Simulation summary

r2SCAN gives BaMg2Si2O7 (C2/c) an E_hull of 3 meV atom⁻¹, an atomisation energy per atom of 6.04 eV per atom and a theoretical density of 3.72 g/cm3. r2SCAN gives InMoO4F (C2/m) an E_hull of 11 meV atom⁻¹, an atomisation energy per atom of 5.07 eV per atom and a theoretical density of 4.09 g/cm3. r2SCAN predicts that pyrochlore Sm2Ti2O7 (remark: 4f levels left out) has an E_hull of 28 meV atom⁻¹ and a theoretical density of 6.31 g/cm3. r2SCAN gives MgCdS2 (R3m) an E_hull of 20 meV atom⁻¹, an atomisation energy per atom of 3.40 eV per atom and a theoretical density of 3.47 g/cm3. r²SCAN+rVV10 predicts that Sr3Y2UP6 (C2/m) has an E_hull of 26 meV atom⁻¹, an atomisation energy per atom of 4.95 eV per atom, a theoretical density of 4.74 g/cm3 and a spin-orbit-corrected formation energy per atom of -1.486 eV per atom. r2SCAN gives NaY(CO3)F2 (Pnma) an E_hull of 0.0 meV atom⁻¹, an atomisation energy per atom of 5.84 eV per atom and a theoretical density of 3.47 g/cm3. r²SCAN+rVV10 gives WMo2Se2S4 (P3m1) an E_hull of 41 meV atom⁻¹, an atomisation energy per atom of 5.08 eV per atom, a theoretical density of 6.27 g/cm3 and a spin-orbit-corrected formation energy per atom of -0.837 eV per atom. r²SCAN+rVV10 predicts that Pb3TiO6 (Cmc21) has an E_hull of 113 meV atom⁻¹, an atomisation energy per atom of 4.90 eV per atom, a theoretical density of 8.36 g/cm3 and a spin-orbit-corrected formation energy per atom of -1.677 eV per atom. When ThO2 (Fm-3m) is measured, the cohesive energy is 7.95 eV per atom (cubic, atomization enthalpy at 298 K, thermochemical cycle), the density is 9.86 g/cm³ (298 K) and the formation enthalpy is -292 kcal/mol (fluorite). r2SCAN predicts that ThO2 (Fm-3m) has an E_hull of 0.0 meV atom⁻¹, an atomisation energy per atom of 8.07 eV per atom, a theoretical density of 9.98 g/cm3 and a spin-orbit-corrected formation energy per atom of -4.192 eV per atom. r2SCAN predicts that RbAl(SO4)2 (P-3m1) has an E_hull of 35 meV atom⁻¹, an atomisation energy per atom of 4.78 eV per atom and a theoretical density of 2.93 g/cm3. In the lab, Cu2HgSiS4 (wurtz-stannite, Pmn21) shows a density of 5.218 g/cm³ (300 K, X-ray). r2SCAN gives Cu2HgSiS4 (I-42m) an E_hull of 0.0 meV atom⁻¹, an atomisation energy per atom of 3.59 eV per atom, a theoretical density of 5.23 g/cm3 and a spin-orbit-corrected formation energy per atom of -0.497 eV per atom. r²SCAN+rVV10 predicts that RhSeF (P3m1) has an E_hull of 0.0 meV atom⁻¹, an atomisation energy per atom of 4.27 eV per atom and a theoretical density of 6.92 g/cm3.